DFT results

intermetallic Hf3RuZn2 in P4/mmm, #123 was studied in DFT (PBEsol), where its computed band gap equals 0.00 eV.
Within PBEsol+U, Fr2MnI2Cl4 in I4/mmm, #139 is found to have a computed band gap of 0.00 eV.
intermetallic CoPd2Al3 in P-3m1, #164 was studied in r2SCAN meta-GGA, where its computed band gap equals 0.00 eV.
HfTa3CN3 in Amm2, #38 was studied in HSE06 hybrid DFT, where its computed band gap equals 0.00 eV.